Computed values

r²SCAN run on (100)-oriented gamma-Au5Zn8 surface (I-43m, no. 217), terminated by a half-occupied layer of Au over 2 Zn finished: work function φ = 4.52 eV